{"formula": "the reaction hfac* + N2H4* → Hhfac* + NH2NH* on Rh(211)", "case": "Hhfac: hexafluoroacetylacetone (enol), hfac: hexafluoroacetylacetonate", "xc": "harmonic transition-state theory on r2SCAN+rVV10//rev-vdW-DF2", "remark": "the same calculation in rev-vdW-DF2 missed its lab check on barriers; a lower minimum lies just before the saddle; the slab's lower magnetic state isn't used", "log10 of the forward reaction rate per site in s⁻¹ at unit coverages and 200 °C": 8.3, "log10 of the forward reaction rate per site in s⁻¹ at unit coverages and 300 °C": 9.0, "log10 of the forward reaction rate per site in s⁻¹ at unit coverages and 400 °C": 9.5}
{"formula": "the reaction RuCl2* + H* → RuCl* + HCl* on Ru/Si-terminated CsCl-type RuSi(110)", "xc": "harmonic transition-state theory on rev-vdW-DF2", "remark": "this method missed its lab check on barriers", "log10 of the forward reaction rate per site in s⁻¹ at unit coverages and 200 °C": -2.5, "log10 of the forward reaction rate per site in s⁻¹ at unit coverages and 300 °C": 0.3, "log10 of the forward reaction rate per site in s⁻¹ at unit coverages and 400 °C": 2.2, "log10 k_b (s⁻¹ per site, unit coverages) at 300 °C": 10.2}
{"formula": "bond scission in Mo(NH)Cl3* to give MoCl3* and NH* on a β-Mo2N(001) slab terminated by Mo and N atoms", "xc": "harmonic transition-state theory on optB88-vdW//rev-vdW-DF2", "remark": "the same calculation in rev-vdW-DF2 missed its lab check on barriers; the program warned about an electronic state; a much lower path may exist", "log10(k_1/s⁻¹), forward step, T = 200 °C": -0.6, "log10(k_1/s⁻¹), forward step, T = 300 °C": 1.7, "log10(k_1/s⁻¹), forward step, T = 400 °C": 3.4}
{"formula": "reaction (MeCp)* → cyclo[C(CH2)CHCHCHCH]* + H* on Sc/Si-terminated ScSi(010) (axes c < a < b)", "xc": "harmonic transition-state theory on rev-vdW-DF2", "remark": "this method missed its lab check on barriers", "log10(k_1/s⁻¹), forward step, T = 200 °C": 4.3, "log10(k_1/s⁻¹), forward step, T = 300 °C": 5.8, "log10(k_1/s⁻¹), forward step, T = 400 °C": 6.9, "log10 k_b (s⁻¹ per site, unit coverages) at 300 °C": 4.8}
{"formula": "the reaction Ru(C6H6)* → Ru(cyclo[CCHCHCHCHCH])* + H* on Ru(10-15)", "xc": "harmonic transition-state theory on RPBE//rev-vdW-DF2", "remark": "the barrier may be too low, as DFT didn't follow the whole path", "log10(k_1/s⁻¹), forward step, T = 200 °C": 2.0, "log10(k_1/s⁻¹), forward step, T = 300 °C": 3.9, "log10(k_1/s⁻¹), forward step, T = 400 °C": 5.3, "log10 k_b (s⁻¹ per site, unit coverages) at 300 °C": 4.9}
{"formula": "step in which adsorbed CH3C(O)NCH2 and adsorbed O react to give adsorbed CH3C(O)NCH and adsorbed OH on Cu(111)", "xc": "harmonic transition-state theory on rev-vdW-DF2", "remark": "this method missed its lab check on barriers", "log10 of the forward reaction rate per site in s⁻¹ at unit coverages and 200 °C": 4.2, "log10 of the forward reaction rate per site in s⁻¹ at unit coverages and 300 °C": 5.8, "log10 of the forward reaction rate per site in s⁻¹ at unit coverages and 400 °C": 7.0, "log10 k_b (s⁻¹ per site, unit coverages) at 300 °C": 6.7}
{"formula": "reaction Al(N(CH3)2)I* → Al(N(CH3)2)* + I* on Al-terminated θ-CuAl2(001)", "xc": "harmonic transition-state theory on optB88-vdW//rev-vdW-DF2", "remark": "the same calculation in rev-vdW-DF2 missed its lab check on barriers; the surface itself rearranges", "log10(k_1/s⁻¹), forward step, T = 200 °C": 6.2, "log10(k_1/s⁻¹), forward step, T = 300 °C": 7.3, "log10(k_1/s⁻¹), forward step, T = 400 °C": 8.0, "log10 k_b (s⁻¹ per site, unit coverages) at 300 °C": 11.6}
{"formula": "bond scission of adsorbed CH2CHCHCH2O that gives CH2CHCHCHO* and H* on iridium (211)", "xc": "harmonic transition-state theory on r2SCAN+rVV10//rev-vdW-DF2", "remark": "the same calculation in rev-vdW-DF2 missed its lab check on barriers", "log10(k_1/s⁻¹), forward step, T = 200 °C": 6.9, "log10(k_1/s⁻¹), forward step, T = 300 °C": 7.9, "log10(k_1/s⁻¹), forward step, T = 400 °C": 8.6, "log10 k_b (s⁻¹ per site, unit coverages) at 300 °C": -0.9}